According to transition-state theory on HSE06-D3(BJ)//r²SCAN+rVV10, the reaction [C4H8O]H* + MoO2Cl2 → [C4H8O]MoO2Cl* + HCl at a full inhibitor layer of butanal (bound by butanal + H* → C4H9O*; 3.0 per nm²) on hydroxylated m-ZrO2(-111) with 4.5 bridging OH/nm² (1.33 nm² cell, gas at 10 Pa) (remark: not checked against measurements; with estimated vibrations) has an Arrhenius E_a of the reaction from the adsorbed state at 400 °C of 0.34 eV, a log10 of the first-order rate constant for reaction of the adsorbed species, in s⁻¹, at 400 °C of 10.7, a log10 k_r (reverse reaction, k_r in s⁻¹) at 400 °C of 7.8 and a log10 of the reaction probability per surface collision at 400 °C of 0.0.

According to transition-state theory on r²SCAN+rVV10, the reaction MoCp2H2 → MoH(C5H5)2* + H* (MoCp2H2 = bis(cyclopentadienyl)dihydridomolybdenum) on clean copper (111) surface (0.88 nm² cell, gas at 10 Pa) (remark: this method missed its lab check on sticking probabilities) has an Arrhenius E_a of the reaction from the adsorbed state at 250 °C of 0.51 eV, a log10 of the attempt frequency for reaction from the adsorbed state in s⁻¹ at 250 °C of 13.3, a log10 of the first-order rate constant for reaction of the adsorbed species, in s⁻¹, at 250 °C of 8.4, a log10 k_r (reverse reaction, k_r in s⁻¹) at 250 °C of 11.3 and a log10 of the reaction probability per surface collision at 250 °C of 0.0.

At the transition-state theory on HSE06-D3(BJ)//r²SCAN+rVV10 level, the reaction [C2H3O2]* + MoCl5 → Cl* + [C2H3O2]MoCl4 at a full inhibitor layer of acetic acid (bound by AcOH + OH* → C2H3O2* + H2O; 3.4 per nm²) on amorphous SiO2 film surface with an areal OH density of 4.1/nm² (1.45 nm² cell, gas at 10 Pa) (remark: not checked against measurements; from a constrained structure, not a true saddle; one patch of a glass that a learned potential made; the slab has a lower form; with estimated vibrations) shows an Arrhenius E_a of the reaction from the adsorbed state at 400 °C of 1.79 eV, a log10 of the first-order rate constant for reaction of the adsorbed species, in s⁻¹, at 400 °C of -0.2, a log10 k_r (reverse reaction, k_r in s⁻¹) at 400 °C of 2.0 and a log10 of the reaction probability per surface collision at 400 °C of -9.5.

According to transition-state theory on rev-vdW-DF2//r²SCAN+rVV10, the reaction HfI4 → HfI3* + I* at a full inhibitor layer of pyridine (bound by pyridine → pyridine*; 2.5 per nm²), less one molecule per cell, on clean ruthenium (0001) surface (1.57 nm² cell, gas at 10 Pa) (remark: not checked against measurements; other bonds change too; the inhibitors move aside, over an unknown barrier; with estimated vibrations) has an Arrhenius E_a of the reaction from the adsorbed state at 250 °C of 0.22 eV, a log10 of the first-order rate constant for reaction of the adsorbed species, in s⁻¹, at 250 °C of 11.0, a log10 k_r (reverse reaction, k_r in s⁻¹) at 250 °C of 11.7 and a log₁₀ of the forward reaction rate per surface site (s⁻¹) at 250 °C, back reaction ignored of 3.9.

According to transition-state theory on HSE06-D3(BJ)//r²SCAN+rVV10, the reaction O-H* + hexyne → O-(hexyne·H)* (hexyne = 3-hexyne) on amorphous HfO2 film surface with an areal OH density of 6.7/nm² (1.19 nm² cell, gas at 10 Pa) (remark: r2SCAN+rVV10 missed its lab check on sticking probabilities; a lower path may exist; one patch of a glass that a learned potential made) has an Arrhenius E_a of the reaction from the adsorbed state at 250 °C of 1.86 eV, a log10 of the first-order rate constant for reaction of the adsorbed species, in s⁻¹, at 250 °C of -7.1, a log10 k_r (reverse reaction, k_r in s⁻¹) at 250 °C of -14.6 and a log10 of the reaction probability per surface collision at 250 °C of -15.0.

According to transition-state theory on HSE06-D3(BJ)//r²SCAN+rVV10, the reaction OH* + EtOH → OEt* + H2O (EtOH = ethanol) on native copper oxide modeled as Cu2O(100) with 5.6 bridging OH nm⁻² (1.43 nm² cell, gas at 10 Pa) (remark: r2SCAN+rVV10 missed its lab check on sticking probabilities; a lower path may exist) has an Arrhenius E_a of the reaction from the adsorbed state at 250 °C of 0.88 eV, a log10 of the first-order rate constant for reaction of the adsorbed species, in s⁻¹, at 250 °C of 3.6, a log10 k_r (reverse reaction, k_r in s⁻¹) at 250 °C of 5.1 and a log10 of the reaction probability per surface collision at 250 °C of -6.8.

According to transition-state theory on r²SCAN+rVV10, the reaction N-H* + TiCl4 → N-TiCl3* + HCl at a full inhibitor layer of acetic acid (bound by AcOH + NH2* → C2H3O2* + NH3; 4.3 per nm²), less one molecule per cell, on amorphous Si3N4 with 4.3 NH2 and 4.3 NH per 100 Å² of surface (1.16 nm² cell, gas at 10 Pa) (remark: not checked against measurements; its edge-sharing tetrahedra may be unusually reactive; one patch of a glass that a learned potential made; the slab has a lower form; with estimated vibrations) has an Arrhenius E_a of the reaction from the adsorbed state at 250 °C of 1.28 eV, a log10 of the attempt frequency for reaction from the adsorbed state in s⁻¹ at 250 °C of 13.1, a log10 of the first-order rate constant for reaction of the adsorbed species, in s⁻¹, at 250 °C of 0.8, a log10 k_r (reverse reaction, k_r in s⁻¹) at 250 °C of 10.4 and a log10 of the reaction probability per surface collision at 250 °C of -2.5.

According to transition-state theory on rev-vdW-DF2//r²SCAN+rVV10, the reaction MoCl5 → MoCl4* + Cl* at a full inhibitor layer of trimethoxy(propyl)silane (bound by Si(nPr)(OMe)3 + H* → SiC5H13O2* + CH4O; 2.0 per nm²) on amorphous TiO2 film surface with an areal OH density of 4.1/nm² (1.46 nm² cell, gas at 10 Pa) (remark: not checked against measurements; from a constrained structure, not a true saddle; one patch of a glass that a learned potential made; the true top may be higher; with estimated vibrations) has an Arrhenius E_a of the reaction from the adsorbed state at 400 °C of 0.03 eV, a log10 of the first-order rate constant for reaction of the adsorbed species, in s⁻¹, at 400 °C of 11.0, a log10 k_r (reverse reaction, k_r in s⁻¹) at 400 °C of 8.2 and a log₁₀ of the forward reaction rate per surface site (s⁻¹) at 400 °C, back reaction ignored of 2.5.

According to transition-state theory on ωB97M-V//r²SCAN+rVV10, the reaction O-H* + SiMe3(NEt2) → O-SiMe3* + HNEt2 (SiMe3(NEt2) = (diethylamino)trimethylsilane) on amorphous Al2O3 film surface with an areal OH density of 7.2/nm² (1.11 nm² cell, gas at 10 Pa) (remark: r2SCAN+rVV10 missed its lab check on sticking probabilities; one patch of a glass that a learned potential made; the slab has a lower form) has an Arrhenius E_a of the reaction from the adsorbed state at 250 °C of 0.92 eV, a log10 of the first-order rate constant for reaction of the adsorbed species, in s⁻¹, at 250 °C of 2.2, a log10 k_r (reverse reaction, k_r in s⁻¹) at 250 °C of -2.1 and a log10 of the reaction probability per surface collision at 250 °C of -6.9.

According to transition-state theory on rev-vdW-DF2//r²SCAN+rVV10, the reaction [C2H3O2]* + Ru(tmm)(CO)3 → [C2H3O2]Ru(tmm)(CO)2* + CO (Ru(tmm)(CO)3 = tricarbonyl(trimethylenemethane)ruthenium) at a full inhibitor layer of acetic acid (bound by AcOH → C2H3O2* + ½ H2; 6.8 per nm²) on clean cobalt (0001) surface (1.47 nm² cell, gas at 10 Pa) (remark: not checked against measurements; from a constrained structure, not a true saddle; with estimated vibrations) has an Arrhenius E_a of the reaction from the adsorbed state at 250 °C of 2.00 eV, a log10 of the first-order rate constant for reaction of the adsorbed species, in s⁻¹, at 250 °C of -6.8, a log10 k_r (reverse reaction, k_r in s⁻¹) at 250 °C of 5.0 and a log10 of the reaction probability per surface collision at 250 °C of -21.5.

According to transition-state theory on optB88-vdW//r²SCAN+rVV10, the reaction [C4H9S]* + HfCl4 → Cl* + [C4H9S]HfCl3 at a full inhibitor layer of butanethiol (bound by BuSH → C4H9S* + H*; 4.4 per nm²), less one molecule per cell, on clean NiSi(010) facet (space group No. 62 in the Pnma setting, shortest lattice vector b) (1.13 nm² cell, gas at 10 Pa) (remark: not checked against measurements; from a constrained structure, not a true saddle; the reference layer relaxed to a lower form; the slab has a lower form; with estimated vibrations) has an Arrhenius E_a of the reaction from the adsorbed state at 250 °C of 0.61 eV, a log10 of the first-order rate constant for reaction of the adsorbed species, in s⁻¹, at 250 °C of 7.2 and a log10 of the reaction probability per surface collision at 250 °C of -8.1.

According to transition-state theory on r²SCAN+rVV10, the reaction F* + BuSH → SBu* + HF (BuSH = butanethiol) on TiN(111) surface with 1 ML of F at the lattice positions of the next N layer (0.93 nm² cell, gas at 10 Pa) (remark: this method missed its lab check on sticking probabilities) has an Arrhenius E_a of the reaction from the adsorbed state at 250 °C of 1.43 eV, a log10 of the attempt frequency for reaction from the adsorbed state in s⁻¹ at 250 °C of 11.1, a log10 of the first-order rate constant for reaction of the adsorbed species, in s⁻¹, at 250 °C of -2.7, a log10 k_r (reverse reaction, k_r in s⁻¹) at 250 °C of -1.4 and a log10 of the reaction probability per surface collision at 250 °C of -16.1.

According to transition-state theory on rev-vdW-DF2//r²SCAN+rVV10, the reaction Si(nPr)Cl3 → SiC3H7* + Cl* + Cl* + Cl* (Si(nPr)Cl3 = trichloro(propyl)silane) on clean tungsten (110) surface (1.13 nm² cell, gas at 10 Pa) (remark: this method missed its lab check on sticking probabilities; a higher saddle may lie on the way; an approximate top, which may be no true saddle; with estimated vibrations) has an Arrhenius E_a of the reaction from the adsorbed state at 250 °C of 0.21 eV, a log10 of the first-order rate constant for reaction of the adsorbed species, in s⁻¹, at 250 °C of 10.2, a log10 k_r (reverse reaction, k_r in s⁻¹) at 250 °C of -30.7 and a log10 of the reaction probability per surface collision at 250 °C of -0.5.

At the transition-state theory on optB88-vdW//r²SCAN+rVV10 level, the reaction Cl* + AsH3 → AsH2* + HCl on Si(100)-(2×1) with two Cl per dimer, one on each dimer atom (1.18 nm² cell, gas at 10 Pa) (remark: r2SCAN+rVV10 missed its lab check on sticking probabilities) shows an Arrhenius E_a of the reaction from the adsorbed state at 250 °C of 1.14 eV, a log10 of the first-order rate constant for reaction of the adsorbed species, in s⁻¹, at 250 °C of -0.4, a log10 k_r (reverse reaction, k_r in s⁻¹) at 250 °C of 8.1 and a log10 of the reaction probability per surface collision at 250 °C of -13.3.

At the transition-state theory on r²SCAN+rVV10 level, the reaction MoCl5 → MoCl4* + Cl* on native cobalt oxide, modelled as wurtzite CoO(0001) with 5.7 bridging OH/nm² (1.40 nm² cell, gas at 10 Pa) (remark: this method missed its lab check on sticking probabilities; a higher saddle may lie on the way; a lower path may exist; includes a rearrangement of the surface; other bonds change too) shows an Arrhenius E_a of the reaction from the adsorbed state at 250 °C of 0.40 eV, a log10 of the attempt frequency for reaction from the adsorbed state in s⁻¹ at 250 °C of 12.8, a log10 of the first-order rate constant for reaction of the adsorbed species, in s⁻¹, at 250 °C of 9.0 and a log₁₀ of the forward reaction rate per surface site (s⁻¹) at 250 °C, back reaction ignored of 4.1.

At the transition-state theory on optB88-vdW//r²SCAN+rVV10 level, the reaction C2H3O2* + H2O → AcOH + OH* at a full inhibitor layer of acetic acid (bound by AcOH + OH* → C2H3O2* + H2O; 3.9 per nm²) on amorphous Ta2O5 film surface with an areal OH density of 4.7/nm² (1.27 nm² cell, gas at 10 Pa) (remark: r2SCAN+rVV10 missed its lab check on layers' densities and losses; includes a rearrangement of the surface; one patch of a glass that a learned potential made; the reference surface relaxed to a lower form; the slab has a lower form) shows an Arrhenius E_a of the reaction from the adsorbed state at 250 °C of 0.11 eV and a log10 of the first-order rate constant for reaction of the adsorbed species, in s⁻¹, at 250 °C of 11.6.

At the transition-state theory on rev-vdW-DF2//r²SCAN+rVV10 level, the reaction MoCl5 → MoCl4* + Cl* at a full inhibitor layer of aniline (bound by aniline → aniline*; 1.8 per nm²), less one molecule per cell, on clean platinum (111) surface (1.67 nm² cell, gas at 10 Pa) (remark: not checked against measurements; with estimated vibrations) shows an Arrhenius E_a of the reaction from the adsorbed state at 400 °C of 0.14 eV, a log10 of the first-order rate constant for reaction of the adsorbed species, in s⁻¹, at 400 °C of 12.2 and a log₁₀ of the forward reaction rate per surface site (s⁻¹) at 400 °C, back reaction ignored of 4.1.

According to transition-state theory on r²SCAN+rVV10, the reaction MoCl4* + H2 → MoHCl3* + HCl on AlN(0001) with θ(NH2) = 0.75 and θ(NH3) = 0.25 on top-layer Al, holding the chemisorbed fragment from N-H* + MoCl5 → N-MoCl4* + HCl (1.00 nm² cell, gas at 10 Pa) (remark: not checked against measurements; the polar slab has an unscreened field; the precursor's own reaction is doubtful) has an Arrhenius E_a of the reaction from the adsorbed state at 250 °C of 1.29 eV, a log10 of the attempt frequency for reaction from the adsorbed state in s⁻¹ at 250 °C of 10.2, a log10 of the first-order rate constant for reaction of the adsorbed species, in s⁻¹, at 250 °C of -2.3, a log10 k_r (reverse reaction, k_r in s⁻¹) at 250 °C of 6.1, an Arrhenius activation energy for desorption of the gaseous product at 250 °C of 0.40 eV and a log10 of the pre-exponential of the product desorption step in s⁻¹ at 250 °C of 15.1.

At the transition-state theory on ωB97M-V//r²SCAN+rVV10 level, the reaction Si-H* + SiMe3(NMe2) → Si-SiMe3* + HNMe2 (SiMe3(NMe2) = (dimethylamino)trimethylsilane) on H-passivated 4H-SiC(0001) with one H atom per top-layer Si (0.98 nm² cell, gas at 10 Pa) (remark: r2SCAN+rVV10 missed its lab check on sticking probabilities; on the hexagonally stacked one of this polytype's two terraces) shows an Arrhenius E_a of the reaction from the adsorbed state at 250 °C of 3.04 eV, a log10 of the first-order rate constant for reaction of the adsorbed species, in s⁻¹, at 250 °C of -19.4, a log10 k_r (reverse reaction, k_r in s⁻¹) at 250 °C of -8.3 and a log10 of the reaction probability per surface collision at 250 °C of -31.9.

At the transition-state theory on rev-vdW-DF2//r²SCAN+rVV10 level, the reaction [C4H9O3P]H* + Hf(NMe2)4 → [C4H9O3P]Hf(NMe2)3* + HNMe2 (Hf(NMe2)4 = tetrakis(dimethylamido)hafnium) at a full inhibitor layer of butylphosphonic acid (bound by BuPO3H2 → PC4H10O3* + H*; 3.8 per nm²), less one molecule per cell, on pristine C54-TiSi2(001) (1.57 nm² cell, gas at 10 Pa) (remark: not checked against measurements; from a constrained structure, not a true saddle; the slab has a lower form; the true top may be higher; with estimated vibrations) shows an Arrhenius E_a of the reaction from the adsorbed state at 250 °C of 0.39 eV, a log10 of the first-order rate constant for reaction of the adsorbed species, in s⁻¹, at 250 °C of 4.4 and a log10 of the reaction probability per surface collision at 250 °C of -9.0.

At the transition-state theory on optB88-vdW//r²SCAN+rVV10 level, the reaction O-H* + MoOCl4 → O-MoOCl3* + HCl on a-WO3 with 4.1 OH/nm² (W native oxide model) (1.46 nm² cell, gas at 10 Pa) (remark: r2SCAN+rVV10 missed its lab check on sticking probabilities; a lower path may exist; one patch of a glass that a learned potential made; the saddle may be that of another motion) shows an Arrhenius E_a of the reaction from the adsorbed state at 250 °C of 0.73 eV, a log10 of the first-order rate constant for reaction of the adsorbed species, in s⁻¹, at 250 °C of 6.2, a log10 k_r (reverse reaction, k_r in s⁻¹) at 250 °C of 8.1 and a log10 of the reaction probability per surface collision at 250 °C of -2.1.

According to transition-state theory on optB88-vdW//r²SCAN+rVV10, the reaction C4H7O* + H2O → butanal + OH* at a full inhibitor layer of butanal (bound by butanal → C4H7O* + ½ H2; 5.9 per nm²) on clean molybdenum (110) surface (1.54 nm² cell, gas at 10 Pa) (remark: r2SCAN+rVV10 missed its lab check on layers' densities and losses; a higher saddle may lie on the way; the reference surface relaxed to a lower form) has an Arrhenius E_a of the reaction from the adsorbed state at 250 °C of 0.51 eV, a log10 of the first-order rate constant for reaction of the adsorbed species, in s⁻¹, at 250 °C of 5.8, a log10 k_r (reverse reaction, k_r in s⁻¹) at 250 °C of 3.4 and a log10 of the reaction probability per surface collision at 250 °C of -8.8.